Computed values

Task: estimate the PBEsol result for perovskite RbMnF3 (ε_biax = -2% in the (001) plane).
Answer: magnetic moment per atom 0.00 Bohr magnetons per atom

Q: What does PBE give for Ru2Co3Cu5 in P-6m2?
A: The magnetic moment per atom is 0.38 Bohr magnetons per atom.

Task: estimate the PBEsol result for Sb2MnFeO6 in R3 (uniaxial strain ε = +2% along [0001]).
Answer: magnetic moment per atom 0.10 Bohr magnetons per atom

Task: estimate the PBEsol result for Fe3Co3Pt2 in Pmmm (uniaxial strain ε = +0.75% along [100]).
Answer: magnetic moment per atom 1.76 Bohr magnetons per atom